Calculated properties

| compound | space group | case | theory | result |
|---|---|---|---|---|
| ruthenium monosilicide (RuSi) | Pm-3m, No. 221 | Ar at a vacancy trap on the Si sublattice, argon with 8 Ru and 6 Si in its coordination shell | r²SCAN | Ar vibrational energy ħω (lowest of three modes, frozen host lattice) 35 meV; second-lowest of the three local vibrational mode energies of Ar (host atoms fixed) 35 meV; ħω_max of the three Ar modes (fixed host) 35 meV |
| TiAlN$_{2}$ | I4$_{1}$/amd, No. 141 | argon diffusing interstitially, kick-out geometry at rest (Ar replaces N, which is ejected), at the highest saddle point of 3D diffusion, nearest neighbours 2 Al + 4 N + 2 Ti, N host atoms relaxed off their sites | r²SCAN | lower local-mode energy ħω_⊥ of argon transverse to the path (frozen host) 45 meV; ħω of Ar (stiffer of two modes perpendicular to the path, fixed host) 48 meV |